DFT results

| crystal | case | method | remark | result |
|---|---|---|---|---|
| a-InGaZnO (In:Ga:Zn = 3:2:1) | In atom (bonded to 5 O; to 6 O without the defect; 3.09 Å from the defect) at interstitial H (charge +1; as a hydroxyl; nearest metals Ga at 2.4 Å, In at 2.6 Å, In at 2.9 Å, In at 2.9 Å and In at 3.1 Å) | r2SCAN meta-GGA | such values missed their lab check, which had only other elements; a learned potential made the glass; includes a lasting rearrangement of the glass; the sign means little, as η is near 1 | indium-115 quadrupolar coupling C_Q -274 MHz; quadrupolar asymmetry parameter η<sub>Q</sub> 0.92 |
| a-In-Ga-O (cation ratio In:Ga = 1:1) | In atom (bonded to 5 O at 2.03 to 2.27 Å), melt-quench model no. 2, without defects | LAK on r2SCAN geometries | such values missed their lab check, which had only other elements; a learned potential made the glass; the sign means little, as η is near 1 | indium-115 quadrupolar coupling C_Q 205 MHz |
| InGaZnO<sub>4</sub> with an amorphous structure | In atom (bonded to 5 O at 2.08 to 2.28 Å), melt-quench model no. 5, without defects | HSE06 on r2SCAN geometries | such values missed their lab check, which had only other elements; a learned potential made the glass | indium-115 quadrupolar coupling C_Q 119 MHz |
| a-In-Zn-O (cation ratio In:Zn = 1:1) | In atom (bonded to 5 O; to 6 O without the defect; 2.31 Å from the defect) at an O vacancy holding one H (charge -1; as H on metal; the missing O was bonded to 3 In and 1 Zn; nearest metals In at 1.7 Å, In at 2.3 Å, In at 2.5 Å, In at 2.5 Å and Zn at 3.5 Å) | r2SCAN meta-GGA | such values missed their lab check, which had only other elements; a learned potential made the glass; it may ionize in a larger cell; metals trap two of the electrons, and in HSE06 such forms are almost never as stable as charge +1 | indium-115 quadrupolar coupling C_Q 259 MHz; quadrupolar asymmetry parameter η<sub>Q</sub> 0.52 |